DFT results

## Cs3AuBrF in P21/m
r²SCAN+rVV10 results
nearest neighbours (Cs–F): 2.69 Å
nearest neighbours (Cs–Br): 3.52 Å
nearest neighbours (Cs–Au): 3.57 Å

## orthorhombic thorium iron boride Th2FeB10 in Pbam
r²SCAN results
nearest neighbours (B–B): 1.68 Å
nearest neighbours (Fe–B): 2.12 Å
nearest neighbours (Th–B): 2.86 Å

## monoclinic sodium terbium molybdenum oxide Na3TbMo2O6 in C2/m
r²SCAN+U results
nearest neighbours (Mo–O): 2.17 Å
nearest neighbours (Tb–O): 2.27 Å
nearest neighbours (Na–O): 2.35 Å

## trigonal intermetallic ZrNiCuAl in P-3m1
r²SCAN results
nearest neighbours (Ni–Al): 2.48 Å
nearest neighbours (Cu–Al): 2.49 Å
nearest neighbours (Zr–Ni): 2.60 Å

## K2ScHCl6 in C2/m
r²SCAN+rVV10 results
nearest neighbours (H–Cl): 1.56 Å
nearest neighbours (Sc–Cl): 2.41 Å
nearest neighbours (K–Cl): 3.12 Å

## C20H11ClN2O3 in P-1
r²SCAN+rVV10 results
nearest neighbours (H–N): 1.01 Å
nearest neighbours (C–H): 1.08 Å
nearest neighbours (C–N): 1.16 Å
nearest neighbours (C–O): 1.22 Å
nearest neighbours (C–C): 1.35 Å
nearest neighbours (C–Cl): 1.75 Å

## TaNb6W in Amm2
r²SCAN results
nearest neighbours (Nb–Nb): 2.82 Å
nearest neighbours (Nb–W): 2.83 Å
nearest neighbours (Ta–Nb): 2.83 Å

## rhombohedral intermetallic Ag2InGa3 in R-3m
r²SCAN results
nearest neighbours (Ag–Ga): 2.78 Å
nearest neighbours (In–Ga): 2.88 Å

## monoclinic barium rhodium neptunium sulfide Ba2RhNpS6 in C2/m
r²SCAN results
nearest neighbours (Rh–S): 2.37 Å
nearest neighbours (Np–S): 2.56 Å
nearest neighbours (Ba–S): 3.17 Å

## triclinic C16H12O5 in P-1
r²SCAN+rVV10 results
nearest neighbours (H–O): 0.99 Å
nearest neighbours (C–H): 1.08 Å
nearest neighbours (C–O): 1.23 Å
nearest neighbours (C–C): 1.38 Å

## monoclinic intermetallic Zr8Fe2Zn in C2/m
r²SCAN results
nearest neighbours (Zr–Fe): 2.44 Å
nearest neighbours (Zr–Zn): 2.91 Å

## monoclinic copper gold chloride Cu2AuCl6 in C2/c
r²SCAN+U+rVV10 results
nearest neighbours (Cu–Cl): 2.21 Å
nearest neighbours (Au–Cl): 2.31 Å

## tetragonal intermetallic Fe8Sn in I4/mmm
r²SCAN results
nearest neighbours (Fe–Fe): 2.38 Å
nearest neighbours (Fe–Sn): 2.58 Å

## tetragonal intermetallic Ni4PtAl5 in P4/mmm
r²SCAN results
nearest neighbours (Ni–Al): 2.48 Å
nearest neighbours (Pt–Al): 2.65 Å

## tetragonal palladium indium phosphide Pd7InP2 in I4/mmm
r²SCAN results
nearest neighbours (Pd–P): 2.37 Å
nearest neighbours (Pd–In): 2.81 Å

## Ca6Pd5Ag in Cmmm
r²SCAN results
nearest neighbours (Ca–Pd): 3.01 Å
nearest neighbours (Ca–Ag): 3.10 Å